First-principles data

gaseous Mn(MeCp)(CO) (name: carbonyl(methylcyclopentadienyl)manganese) was studied in ωB97M-V//ωB97X-D3(BJ), where its adiabatic IP equals 6.01 eV.
Within ωB97M-V//ωB97X-D3(BJ), gaseous Ir(CO)(OH2) (name: aqua(carbonyl)iridium) (remark: not checked against measurements) is found to have an adiabatic IP of 7.54 eV.
gaseous IrI2 (name: iridium diiodide) was studied in B2GP-PLYP-D3(BJ)//ωB97X-D3(BJ) (remark: not checked against measurements; a ground state's spin is unsure), where its adiabatic IP equals 8.77 eV.
Within ωB97M-V//ωB97X-D3(BJ), gaseous Ti(SH) (name: (sulfanyl)titanium) (remark: not checked against measurements) is found to have an adiabatic IP of 6.60 eV, a vertical electron affinity (VEA) of 1.04 eV, an EA_ad of 1.09 eV and an anion vertical detachment energy of 1.13 eV.
gaseous n-C3F7 (name: heptafluoropropyl radical) was studied in r²SCAN-D4//ωB97X-D3(BJ), where its adiabatic IP equals 9.19 eV.
Within ωB97M-V//ωB97X-D3(BJ), gaseous SiClBr2 (name: dibromochlorosilyl radical) is found to have an adiabatic IP of 7.60 eV.
gaseous BHBr (name: bromohydridoboron) was studied in PBE0-D3(BJ)//ωB97X-D3(BJ), where its adiabatic IP equals 7.60 eV.
gaseous ZnCl2(AsH3) (name: (arsine)dichlorozinc) was studied in PBE0-D3(BJ)//ωB97X-D3(BJ) (remark: not checked against measurements; DFT may falsely share the charge between the ion's pieces), where its adiabatic IP (cation fragments into a weakly bound complex) equals 9.35 eV.
Within B2GP-PLYP-D3(BJ)//ωB97X-D3(BJ), gaseous GeO2 (name: germanium dioxide) (remark: not checked against measurements) is found to have an adiabatic IP of 11.98 eV, a vertical electron affinity (VEA) of 1.13 eV, an EA_ad of 2.02 eV and an anion vertical detachment energy of 2.86 eV.
gaseous CrO2H(OiPr) (name: hydrido(isopropoxo)dioxochromium) was studied in B2GP-PLYP-D3(BJ)//ωB97X-D3(BJ) (remark: not checked against measurements; the double hybrid and the other functionals disagree; spin-contaminated), where its IP_ad (cation rearranges during geometry optimization) equals 9.70 eV, its EA_ad equals 1.44 eV and its anion vertical detachment energy equals 1.67 eV.
Within ωB97M-V//ωB97X-D3(BJ), gaseous BMeI (name: iodo(methyl)boron) is found to have an adiabatic IP of 6.40 eV.
Within CCSD(T)//ωB97X-D3(BJ), gaseous IrF5 (name: iridium pentafluoride) (remark: not checked against measurements; includes a large, rough spin-orbit shift) is found to have an adiabatic IP of 12.18 eV.